Computed values

We ran HSE06 ΔSCF on r²SCAN geometries on a Zn atom (neighbours O at 1.96, 1.97 and 2.01 Å; H at 1.66 Å; nearest metal Zn at 2.75 Å; 1.66 Å from the defect) at an O vacancy holding one H (charge -1; as H on metal; the missing O was bonded to 2 In and 2 Zn; nearest metals Zn at 1.7 Å, Zn at 2.0 Å, In at 2.3 Å, In at 2.4 Å and Ga at 3.5 Å) in amorphous mixed oxide of indium, gallium and zinc in the atomic proportions 5:1:3 (remark: not checked against measurements; a learned potential made the glass; it may ionize in a larger cell; metals trap two of the electrons, and in HSE06 such forms are almost never as stable as charge +1; without the cell's charged background, about 0.2 eV higher per unit of positive charge) and found that its core-level Zn 2p binding-energy shift (relative to its element's mean in the defect-free film) is 0.72 eV.

When a Zn atom (with a share of the trapped electrons; neighbours O at 1.98, 2.01 and 2.08 Å; nearest metal Ga at 2.50 Å; 1.42 Å from the defect) at an O vacancy with one H 2.4 Å away (charge -1; as H on metal; the missing O was bonded to 2 Ga and 1 Zn; the metals nearest to the vacant site are Zn at 1.4 Å, Ga at 1.4 Å, Ga at 2.0 Å, Zn at 3.4 Å and Zn at 3.7 Å) in a-InGaZnO4 obtained at a quenching rate of 3 K ps⁻¹ is calculated with LAK ΔSCF on r²SCAN geometries (remark: not checked against measurements; a learned potential made the glass; it may ionize in a larger cell; metals trap two of the electrons, and in HSE06 such forms are almost never as stable as charge +1; without the cell's charged background, about 0.2 eV higher per unit of positive charge), the core-level Zn 2p binding-energy shift (relative to its element's mean in the defect-free film) is -0.38 eV.

When a Zn atom (neighbours O at 1.97, 1.98 and 2.12 Å; H at 1.63 Å; nearest metal Zn at 2.93 Å; 1.63 Å from the defect) at interstitial H (charge -1; as H on metal; nearest metals Zn at 1.6 Å, Zn at 1.7 Å, Zn at 2.8 Å, Zn at 3.1 Å and Zn at 3.2 Å) in amorphous ternary oxide containing indium and zinc in a mole ratio of 1 to 3 is calculated with LAK ΔSCF on r²SCAN geometries (remark: not checked against measurements; a learned potential made the glass; usually not the lowest form at this charge; includes a lasting rearrangement of the glass; without the cell's charged background, about 0.2 eV higher per unit of positive charge), the core-level Zn 2p binding-energy shift (relative to its element's mean in the defect-free film) is 0.31 eV.